DFT results

NaTePO5 in P-1 was studied in MACE-MPA-0 (machine-learned potential), where its mean atomic volume equals 14 Å^3/atom.
tetragonal BiAgCs₂Cl₆ in I4/m was studied in DFT (PBEsol), where its stiffness matrix element C33 equals 45.49 GPa, its stiffness matrix element C44 equals 4.64 GPa, its isotropic Poisson ratio (VRH) equals 0.384, its polycrystalline longitudinal sound velocity equals 2.973 km/s, its transverse acoustic velocity v_T in polycrystalline form equals 1.292 km/s and its Debye temperature from elastic constants equals 139.2 K.
A substitutional tungsten impurity at the vanadium site in trigonal VTi₃C₂P₂ in P3m1 (on 1 of 4 sublattice sites) was studied in HSE06 hybrid DFT, where its substitution energy equals 0.7 eV.
a (001)-oriented orthorhombic CdCa₂O₃ surface in Immm (20.0-Å-thick slab) was studied in HISS, where its calculated minimum direct band gap equals 3.224 eV.